Simulation summary

Calculations on CsMn(CO3)2 (P-1) with r²SCAN+U yield a magnetization M of 0.00 Bohr magnetons per atom.

Calculations on monoclinic C₁₀H₈I₂N₂O₂Pb (C2/c) with r²SCAN+rVV10 yield an elastic stiffness C44 of 2.7 GPa, an elastic stiffness C55 of 8.6 GPa, an elastic stiffness C66 of 4.1 GPa, an elastic stiffness C15 of 0.5 GPa, an elastic stiffness C25 of -5.1 GPa and an elastic stiffness C35 of 1.7 GPa.

Calculations on C14H13BrN2PdS (P-1) with r²SCAN+rVV10 yield a hole effective mass at 12° from [1−10] of 3.1 m_e, a hole effective mass at 4° from [11−1] of 14 m_e and a hole effective mass at 9° from [111] of 19 m_e.

With r²SCAN+rVV10, we obtain for AgPS4 (P-1) an effective mass of electrons of 0.77 m_e.

Calculations on monoclinic RhBiP (P2₁/c) with r2SCAN meta-GGA yield a g(E_F) of 0.045 per eV per atom.

With r2SCAN meta-GGA, we obtain for tetragonal TaCo₂Pd (P4/mmm) a d_NN(Co–Pd) of 2.61 Å and a d_NN(Ta–Co) of 2.61 Å.

With r2SCAN meta-GGA, we obtain for orthorhombic Sr₂Rh₄PtB₄ (Fmmm) a mean atoms-in-molecules (AIM) basin volume for Sr of 16.6 Å³, a mean atoms-in-molecules (AIM) basin volume for Rh of 16.9 Å³, a mean atoms-in-molecules (AIM) basin volume for Pt of 21.4 Å³ and a mean atoms-in-molecules (AIM) basin volume for B of 9.0 Å³.

Calculations on monoclinic NaZnO (C2/m) with r2SCAN meta-GGA yield a d_NN(Zn–O) of 1.93 Å and a d_NN(Na–O) of 2.26 Å.

With r2SCAN meta-GGA, we obtain for hexagonal Mg₃IrAg₂In₃ (P-62m) a formation energy per atom of -0.22 eV atom⁻¹.

With r²SCAN+rVV10, we obtain for monoclinic C₄H₁₂O₃P₂ (C2/c) a main component V_zz of the EFG tensor at P of 9.21 ×10²¹ V/m² and an EFG asymmetry parameter η at the P site of 0.06.

With r²SCAN+rVV10, we obtain for monoclinic CH₄LiO₃P (P2₁/c) a shear modulus of 8.7 GPa, a Young's modulus E of 22.8 GPa, a Poisson's ratio ν of 0.31, a calculated density of 1.75 g/cc, a K of 19.4 GPa and a universal elastic anisotropy index of 0.85.

Calculations on tetragonal Y₂Ni₄GaSi₃ (P-4m2) with r2SCAN meta-GGA yield a 4d-projected electron count per Y site in the occupied bands of 2.2, a band center ε_4d − E_F of occupied Y states of -2.82 eV, a 3d-projected electron count per Ni site in the occupied bands of 8.9, a band center ε_3d − E_F of occupied Ni states of -2.28 eV, a 4s-projected electron count per Ga site in the occupied bands of 1.1 and a band center ε_4s − E_F of occupied Ga states of -7.10 eV.